When the (100) facet of AuBr3K (C2/m, monoclinic) (d_slab = 21.5 Å) is calculated with DFT-PBEsol, the ionization energy is 5.35 eV.
We ran r²SCAN+rVV10 on Pb_In (site 1 of 4) in ordered In0.5Ga0.5Se0.875Te0.125 (Pm, monoclinic) (1 of 8 replaced) and found that its substitution energy is 1.51 eV.
We ran DFT (LDA) on a (100) film of CaCuP2 (about 10 Å thick (on the ordered crystal's own axes)) (remark: doubtful) and found that its average DOS within approximately ±0.2 eV of the Fermi level is 0.331 states/eV per atom.
When Ni_Ir (site 5 of 5) in Co9Ir5 (P3m1, trigonal) (20% Ni doping) is calculated with vdW-DF-C09, the average DOS within approximately ±0.4 eV of the Fermi level is 1.243 states/eV per atom, the spin polarization around the Fermi energy is -14.04 %, the net spin magnetization integrated over the cell is 14.97 μ_B and the maximum atom-resolved spin moment is 1.639 μ_B.
When CaNbRh2 (P4/mmm, tetragonal) is calculated with DFT-r2SCAN, the cell parameter a is 3.173 Å, the c-axis length is 7.302 Å, the crystallographic density Dx is 7.651 g/cm^3, the mean distance to the closest neighbouring atom is 2.789 Å and the shortest interatomic distance is 2.671 Å.
We ran MACE-MPA-0 (machine-learned potential) on AuC2Cr4Ge (P-6m2, hexagonal) and found that its average volume per atom is 11.5 Å^3/atom.
We ran DFT-r2SCAN on CuLaSrTe3 (P2_1/m, monoclinic) and found that its conduction-band effective mass is 0.47 m0.
We ran DFT-PBEsol on Ca2N2Ni (I4/mmm, tetragonal) (remark: doubtful: it relaxed to a cell whose proportions differ from the given one's by over 8%) and found that its maximum atom-resolved spin moment is 0.943 μ_B.
We ran rev-vdW-DF2 on a freestanding sheet of P2PdS6 (C2, monoclinic) (2L) and found that its CBM depth below vacuum is 5.54 eV.
We ran DFT-HSE06 on a film, in (11-20) orientation, of IrKS2 (approximately 11 Å thick, indexed in the unit cell of the ordered structure) and found that its CBM depth below vacuum is 2.54 eV.
When CaGa2PdSi (C2, monoclinic) is calculated with AM05, the calculated energy gap is 0.00 eV.
We ran revTPSS on neutral S_Se (site 2 of 4) in ordered SnS1.2Se0.8 (P3m1, trigonal) (relative to the pure elements, supercell of 45 atoms) (remark: doubtful: it includes the strain energy of another functional's geometry) and found that its E_form is -0.14 eV.